{"formula": "bare Ir(111)", "case": "Si atom (bonded to 2 H and 2 N) of intact adsorbed SiH2(NEt2)2, coverage 0.63 per nm²", "xc": "r²SCAN ΔSCF on r²SCAN+rVV10 geometries", "remark": "not checked against measurements; at best metastable, as a reacted form is lower", "initial-state part of the Si 2p3/2 shift (relative to Si bonded to 2 H and 2 N in gaseous SiH2(NEt2)2, after adding the adsorbate-free surface's work function) [eV]": 1.93}